First-principles data

| formula | space group | case | method | strain energy per atom [meV/atom] | average in-plane stress (σ$_{xx}$ + σ$_{yy}$)/2 (tensile > 0) [GPa] |
|---|---|---|---|---|---|
| YSc$_4$N$_5$ (yttrium scandium nitride) | Immm, #71 | biaxially strained by +1.6% in the (001) plane, cell otherwise fixed | PET-OMAD-S+D3(BJ) (machine-learned potential) | 9.151 | 7.618 |
| ScLuSi$_2$O$_7$ | C2, #5 | ε$_{biax}$ = +3.6% in the (100) plane | DFT (PBEsol) | 20.84 | 7.748 |